First-principles data

| formula | symmetry | functional | ρ [g/cm3] | decomposition energy (negative if stable) [meV per atom] | cohesion energy [eV per atom] | density of states at the Fermi level [per eV per atom] |
|---|---|---|---|---|---|---|
| rhombohedral Ru3MnSi4 | R3 | r2SCAN | 7.58 | 9 | 5.68 | 0.25 |